Calculated properties

Task: estimate the r²SCAN result for a neutral vacancy on the tin sublattice (next to 1 Ge and 3 Sn) in Sn5SiGe6 (P1) (24-atom supercell).
Answer: density of states within about 0.4 eV of the Fermi energy 0.245 states/eV per atom